Task: estimate the r²SCAN result for the (010) surface of RhSb2 (P21/c) (ending in Sb over Rh).
Answer: surface energy σ 1.04 J/m²

Task: estimate the r²SCAN result for P as a dilute alloying solute in orthorhombic Y3Cu4Ge4 (Immm) (remark: it replaces Ge; with a chemical potential of -0.69 eV for the replaced atom).
Answer: ΔH_sol (elemental solute reference) -1.46 eV

Q: What does r²SCAN with HSE06 band edges give for the Li_Ca defect in triclinic CaZrGeO5 (P-1) (remark: further charges may be stable)?
A: The no. of unpaired electrons for defect charge +2 is 1, the no. of unpaired electrons for defect charge 0 is 1 and the no. of unpaired electrons for defect charge -1 is 0.00.

Q: What does r²SCAN with HSE06 band edges give for the Si_V defect in zircon-type LuVO4 (remark: further charges may be stable)?
A: The ε(0/-1) − E_v is 1.44 eV and the E_c − ε(0/-1) is 3.04 eV.

Q: What does r²SCAN with HSE06 band edges give for the Va_N defect in orthorhombic BaSi6ON8 (Imm2) (crystallographic site 4c, frac. coords. [0.23, 0, 0.44]) (remark: further charges may be stable)?
A: The no. of unpaired electrons for defect charge +1 is 0.00, the no. of unpaired electrons for defect charge 0 is 1, the no. of unpaired electrons for defect charge -1 is 0.00, the no. of unpaired electrons for defect charge -2 is 1 and the no. of unpaired electrons for defect charge -3 is 0.00.

Task: estimate the r²SCAN result for the (Ga_Mg–Ga_Mg) defect complex in MgO.
Answer: ε(+2/0) − E_v 4.47 eV and ε(0/-2) − E_v 5.18 eV

Q: What does r²SCAN+rVV10 with HSE06 band edges give for the H_i defect in orthorhombic InAsSe3 (Cmc2_1) (growth conditions giving the lowest defect formation energy)?
A: The formation energy at the VBM for charge state +1 is 0.61 eV and the formation energy at the VBM for charge state -1 is 2.07 eV.

Q: What does r²SCAN with HSE06 band edges give for the Va_O defect in orthorhombic NaRhZrO4 (Imma) (8h site at (0, 0.05, 0.25)) (remark: further charges may be stable)?
A: The ZPL position for hole capture by a center of charge -1 is 1.82 eV, the Franck–Condon shift for hole capture at charge -1 is 0.89 eV, the ⟨ħω⟩ (h⁺ capture, initial q = -1) is 38 meV, the lower bound on the Huang–Rhys factor S for hole capture in charge state -1 is 23.8, the classical barrier height E_b for nonradiative h⁺ capture at q = -1 is 0.24 eV and the emission peak energy for radiative hole capture in charge state -1 is 0.92 eV.

Q: What does r²SCAN+U give for a (10-11) slab of trigonal Sr3NiNb2O9 (P-3m1) (a half-occupied layer of NiO2 termination above SrO)?
A: The average surface energy is 1.17 J/m², the offset of the empty surface band minimum below the bulk CBM is 0.85 eV and the half the trace of the mean surface stress tensor (tensile positive) is 0.1 N/m.

Task: estimate the r²SCAN result for a (01-15) slab of rhombohedral SmCuO2 (R-3m) (a half-occupied layer of SmO2 termination above Cu) (remark: 4f levels left out).
Answer: position of filled surface states above the valence band edge 0.55 eV, offset of the empty surface band minimum below the bulk CBM 0.73 eV and tensile surface stress τ averaged over in-plane directions 1.1 N/m

Q: What does r²SCAN with HSE06 band edges give for Ga on Ge's site in Ge7Si25 (P1) (site 1a at 1.0 0.99 0.25, in the growth that favours it most)?
A: The formation energy at the VBM for charge state 0 is 0.78 eV and the formation energy at the VBM for charge state -1 is 0.81 eV.

Task: estimate the r²SCAN result for a (1 0 0) slab of tetragonal Sc4GeTe3 (I4/mmm) (Sc4GeTe3 termination above Sc4GeTe3).
Answer: tensile surface stress τ averaged over in-plane directions 1.7 N/m

Q: What does r²SCAN with HSE06 band edges give for the N_O defect in monoclinic Sr2Ge3O8 (C2/m) (4i site at (0.09, 0, 0.4), under the growth conditions most favorable for the defect)?
A: The formation energy with the Fermi level at midgap is 2.88 eV.

Task: estimate the r²SCAN result for a dilute W solute in Mn3IrGe (P213) (remark: it replaces Mn).
Answer: dissolution energy at saturation 0.99 eV, volume change 0.1 Å³ per solute atom and impurity magnetic moment -0.2 Bohr magnetons

Task: estimate the r²SCAN+rVV10 result for hexagonal ordered W0.5Mo0.5Se2 (P-6m2).
Answer: volume per atom 20.7 Å^3/atom

Task: estimate the r²SCAN+rVV10 with HSE06 band edges result for the In_Zn defect in triclinic ZnIn2Te3Se (P1) (growth conditions giving the lowest defect formation energy).
Answer: formation energy at the VBM for charge state +1 -0.83 eV, formation energy at the VBM for charge state 0 0.80 eV and formation energy at the VBM for charge state -1 2.65 eV

Q: What does HSE06 give for the C_N defect in orthorhombic CdGaON (Pca2_1)?
A: The ε(+1/0) − E_v is 0.44 eV, the E_c − ε(+1/0) is 1.21 eV, the ε(0/-1) − E_v is 1.20 eV and the E_c − ε(0/-1) is 0.45 eV.

Task: estimate the r²SCAN with HSE06 band edges result for the Va_Si defect in monoclinic Zn2Si2SbAs3 (C2) (growth conditions giving the lowest defect formation energy) (remark: further charges may be stable).
Answer: formation energy with the Fermi level at midgap 1.73 eV

Q: What does r²SCAN with HSE06 band edges give for the La_Y defect in rhombohedral Y6SeO12 (R-3) (remark: further charges may be stable)?
A: The ZPL position for hole capture by a center of charge -4 is 2.40 eV, the Franck–Condon shift for hole capture at charge -4 is 0.70 eV, the ⟨ħω⟩ (h⁺ capture, initial q = -4) is 42 meV, the lower bound on the Huang–Rhys factor S for hole capture in charge state -4 is 16.6, the classical barrier height E_b for nonradiative h⁺ capture at q = -4 is 1.02 eV and the emission peak energy for radiative hole capture in charge state -4 is 1.69 eV.

Task: estimate the r²SCAN+rVV10 with HSE06 band edges result for In on Sn's site in K3PaSn2S6 (C2/m).
Answer: no. of unpaired electrons for defect charge +1 0.00, no. of unpaired electrons for defect charge 0 1 and no. of unpaired electrons for defect charge -1 0.00

Task: estimate the r²SCAN with HSE06 band edges result for the Si_B defect in tetragonal NaBH4 (P4_2/nmc) (chemical potentials set by the host's decomposition products).
Answer: formation energy with the Fermi level at midgap 1.69 eV

Task: estimate the HSE06 result for the Nb_Zr defect in m-ZrO2.
Answer: ZPL position for hole capture by a center of charge 0 3.66 eV, Franck–Condon shift for hole capture at charge 0 0.91 eV, ⟨ħω⟩ (h⁺ capture, initial q = 0) 80 meV, lower bound on the Huang–Rhys factor S for hole capture in charge state 0 11.4, classical barrier height E_b for nonradiative h⁺ capture at q = 0 2.08 eV and emission peak energy for radiative hole capture in charge state 0 2.75 eV

Task: estimate the r²SCAN with HSE06 band edges result for the Bi_Mo defect in monoclinic Bi2Mo3O12 (P2_1/c) (reduced coordinates (0.04, 0.61, 0.42), position 4e).
Answer: emission FWHM at 300 K for electron capture in charge state 0 0.60 eV

Task: estimate the DD-RSH-CAM result for Br on S's site in BiCdS2Br (C2/m) (site 4i at 0.08 0 0.76).
Answer: ε(+1/-1) − E_v 2.57 eV and E_c − ε(+1/-1) 0.29 eV

Task: estimate the r²SCAN result for a (1 0 0) slab of CsCl-type PdBe (Be termination above Pd).
Answer: workfunction 3.22 eV

Task: estimate the r²SCAN with HSE06 band edges result for the Va_O defect in monoclinic BaIn2O4 (P2_1/c) (reduced coordinates (0.09, 0.69, 0.45), position 4e).
Answer: no. of unpaired electrons for defect charge +2 0.00, no. of unpaired electrons for defect charge +1 1 and no. of unpaired electrons for defect charge 0 0.00

Q: What does r²SCAN with HSE06 band edges give for orthorhombic BaTiO3 (C222_1) (remark: only lower bounds)?
A: The p-type Fermi-level pinning energy relative to the valence band maximum is 1.34 eV and the E_C − E_F at the n-type dopability limit is -0.60 eV.

Task: estimate the r²SCAN result for a (1 1 0) slab of monoclinic Ca2Ti3O8 (C2/m) (O termination above O and CaTi).
Answer: position of filled surface states above the valence band edge 0.14 eV and tensile surface stress τ averaged over in-plane directions 0.5 N/m

Task: estimate the r²SCAN with HSE06 band edges result for the Mg_Al defect in spodumene (LiAlSi2O6) (growth conditions giving the lowest defect formation energy) (remark: further charges may be stable).
Answer: formation energy at the VBM for charge state +1 2.15 eV, formation energy at the VBM for charge state 0 1.29 eV and formation energy at the VBM for charge state -1 3.19 eV

Task: estimate the HSE06 result for the (Va_N–O_N) defect complex in GaN.
Answer: ε(+4/+2) − E_v 0.02 eV, E_c − ε(+4/+2) 3.18 eV, ε(+2/+1) − E_v 2.47 eV, E_c − ε(+2/+1) 0.73 eV, ε(+1/0) − E_v 2.53 eV and E_c − ε(+1/0) 0.67 eV

Q: What does r²SCAN give for a (0 0 1) slab of tetragonal Hf2Ag (I4/mmm) (Ag termination above Hf)?
A: The workfunction is 3.83 eV.

Q: What does r²SCAN+rVV10 give for a neutral As vacancy in Sr3Si2As4 (C2/c) (site 8f at 0.24 0.43 0.25, As-rich)?
A: The ΔE_f without atomic relaxation is 3.17 eV.